compound  space group  system  method  result
PtGe6S2Se5  C2/m  at 0.5 GPa  DFT-PBEsol  maximum first-shell bond length around germanium 2.992 Å; relative volume variation -1.095 %
La2CoSiGe  Cm  -2.4% uniaxial strain along [100]  DFT (r2SCAN)  maximum first-shell bond length around germanium 2.569 Å